## Mn$_{2}$Nb$_{3}$V$_{3}$ (space group R3m)
vdW-DF-cx results
average DOS within approximately ±0.2 eV of the Fermi level: 1.076 states/eV per atom

## AlAsGaN (space group Pmm2), on the lattice of GaAlNP
revPBE results
average DOS within approximately ±0.2 eV of the Fermi level: 0.136 states/eV per atom

## HfN$_{2}$Nb (space group P4/mmm)
r2SCAN meta-GGA results
average DOS within approximately ±0.2 eV of the Fermi level: 0.437 states/eV per atom
shear modulus (VRH average): 145.1 GPa
aggregate Young's modulus Y (VRH): 375.6 GPa
elastic stiffness coefficient c$_{11}$: 482.5 GPa
elastic stiffness coefficient c$_{12}$: 294.5 GPa
elastic stiffness coefficient c$_{13}$: 143.7 GPa

## Hf$_{2}$YZr (space group P-6m2), at 0.5 GPa
DFT (PBEsol) results
average DOS within approximately ±0.2 eV of the Fermi level: 0.912 states/eV per atom
average v$_{F}$: 2.678 10⁵ m/s

## Pt3NiGeSi3 (space group Pm), at 5 GPa
DFT (PBE) results
average DOS within approximately ±0.2 eV of the Fermi level: 0.269 states/eV per atom

## N$_{2}$VW (space group Pmm2), +2.4% biaxial strain in the (001) plane, other dimensions held
TPSS results
average DOS within approximately ±0.2 eV of the Fermi level: 0.503 states/eV per atom

## Ge$_{4}$NiRu (space group R-3m)
DFT-LDA results
average DOS within approximately ±0.2 eV of the Fermi level: 0.501 states/eV per atom

## WTiS2Se2 (space group P3m1)
DFT-LDA results
average DOS within approximately ±0.2 eV of the Fermi level: 0.330 states/eV per atom

## CrN$_{3}$TiZr (space group P3m1)
DFT-LDA results
average DOS within approximately ±0.2 eV of the Fermi level: 0.428 states/eV per atom
spin polarisation in the vicinity of the Fermi level: 11.39 %
maximum local spin moment: 2.170 Bohr magnetons

## Hg$_{2}$MgO$_{5}$Zn$_{2}$ (space group C2/m)
DFT (PBEsol) results
average DOS within approximately ±0.2 eV of the Fermi level: 0.113 states/eV per atom

## TiW (space group Cmmm), +2.4% shear strain between [010] and [100]
DFT (PBE) results
average DOS within approximately ±0.2 eV of the Fermi level: 1.409 states/eV per atom
average v$_{F}$: 3.976 10⁵ m/s
total energy per atom referenced to zero strain: 2.311 meV atom⁻¹
stress in shear: 1.849 GPa

## B1 aluminium arsenide, +1.5% biaxial strain in the (001) plane
LAK results
average DOS within approximately ±0.2 eV of the Fermi level: 0.367 states/eV per atom
average v$_{F}$: 7.262 10⁵ m/s
total energy per atom referenced to zero strain: 5.109 meV atom⁻¹
⟨σ$_{∥}$⟩ (tension positive): 2.839 GPa

## HfN$_{3}$NbTi (space group I4mm), +0.5% uniaxial strain along [110]
DFT (PBE) results
average DOS within approximately ±0.2 eV of the Fermi level: 0.386 states/eV per atom

## GaAlB2N4 (space group P3m1), at 2 GPa
rev-vdW-DF2 results
average DOS within approximately ±0.2 eV of the Fermi level: 0.178 states/eV per atom

## Fe$_{3}$Pd$_{3}$Pt$_{2}$ (space group P-4m2), on the lattice of Fe3Pt2Ni3
DFT-LDA results
average DOS within approximately ±0.2 eV of the Fermi level: 1.006 states/eV per atom
spin polarisation in the vicinity of the Fermi level: -30.45 %
maximum local spin moment: 2.710 Bohr magnetons

## HfS$_{3}$SeSn (space group Cm)
rev-vdW-DF2 results
remark: doubtful
average DOS within approximately ±0.2 eV of the Fermi level: 0.150 states/eV per atom